DFT results

r2SCAN+rVV10 run on monoclinic VAg2As2 (C2/m, No. 12) finished: density = 8.19 g/cm³, energy above competing phases = 140 meV/atom, cohesive energy = 3.62 eV/atom, states at Fermi level = 0.29 per eV per atom
r2SCAN+rVV10 run on monoclinic La2ZnNiS6 (Pc, No. 7) (remark: the magnetic order is undecided) finished: largest atomic moment = 0.27 μB, magnetisation = 0.02 T, size of the spin polarisation at Fermi level = 48 %, lead of parallel spins over the best other order = 0.0 meV per magnetic atom